DFT results

When ScIn2AlO6 [R3] (on the lattice of ScGa2AlO6) is calculated with r²SCAN, the electron effective mass is 0.41 electron masses.
When Sc2InGaO6 [R3] (+2% biaxial strain in the (11-20) plane, other dimensions held) is calculated with PBEsol, the electron effective mass is 0.45 electron masses.
We ran r²SCAN on YSc2AlN4 [Cm] (+1.5% biaxial strain in the (100) plane, other dimensions held) and found that its electron effective mass is 0.32 electron masses.
When Zn6SSe3Te2 [P3m1] (at 4.5 GPa) is calculated with PBE, the electron effective mass is 0.11 electron masses.
We ran PW91 on a nanosheet of W2Se3S (+0.5% biaxial strain in its plane) and found that its electron effective mass is 0.37 electron masses.
When CdAl4O7 [C2/c] is calculated with rSCAN, the electron effective mass is 0.42 electron masses.
We ran optB88-vdW on MgSnS2 [P4/nmm] (at 2 GPa) and found that its electron effective mass is 0.76 electron masses.
When CdSnSi2O6 [C2/c] is calculated with PBEsol, the electron effective mass is 1.98 electron masses.
We ran PBE+D3(BJ) on Sn2PtS5Se [Cm] (remark: doubtful: the k-points may have missed a band edge, or a crossing of bands) and found that its electron effective mass is 0.71 electron masses.
We ran r²SCAN on Li2FeCoO4 [C2/m] and found that its electron effective mass is 1.51 electron masses.
We ran PBE on M'-yttrium orthotantalate [P2/c] (+1% biaxial strain in the (100) plane) (remark: doubtful: the k-points may have missed a band edge, or a crossing of bands) and found that its electron effective mass is 1.71 electron masses.
In the lab, SiO2 (amorphous) shows an electron mass of 0.5 m_e (film, tunnelling effective mass, thermally grown thin oxide, Fowler-Nordheim tunnelling). We ran RPBE on beta-quartz silicon dioxide and found that its electron effective mass is 0.52 electron masses.
We ran optB88-vdW on Sc2Ge2S5 [P-3m1] and found that its electron effective mass is 0.42 electron masses.
We ran WC on calcium titanium oxide (CaTiO3) [Pm-3m] (on the lattice of CaSnO3) and found that its electron effective mass is 0.61 electron masses.
We ran PBEsol on A-lanthanum(III) oxide (+3% biaxial strain in the (0001) plane) and found that its electron effective mass is 1.16 electron masses.
When BaSr2Sn3O9 [P4/mmm] (+1.6% biaxial strain in the (001) plane, other dimensions held) is calculated with PBEsol, the electron effective mass is 0.16 electron masses.
When NaMn2InTe4 [I-42m] (+4.5% uniaxial strain along [110]) is calculated with PBE, the electron effective mass is 0.95 electron masses.
We ran rSCAN on MgSc2O4 [I4/mmm] (on the lattice of MgY2O4) and found that its electron effective mass is 0.90 electron masses.
When KBiTi2O6 [I-42m] is calculated with r²SCAN (remark: doubtful), the electron effective mass is 1.21 electron masses.
We ran PW91 on InGaAlP3 [P3m1] and found that its electron effective mass is 0.10 electron masses.
When Mg3Cd3Zn2O8 [Pmm2] (+1.5% biaxial strain in the (001) plane) is calculated with PBE, the electron effective mass is 0.18 electron masses.
When Ba2SbTaS6 [R-3] is calculated with PBE, the electron effective mass is 0.17 electron masses.
When In4AlSb5 [R3m] is calculated with r²SCAN, the electron effective mass is 0.03 electron masses.
In the lab, unstrained TiO2 (anatase, I41/amd) shows an electron mass of 1 m_e (single crystal). When anatase (titania) (+1.6% biaxial strain in the (100) plane) is calculated with GFN1-xTB (tight binding) (remark: doubtful), the electron effective mass is 1.08 electron masses.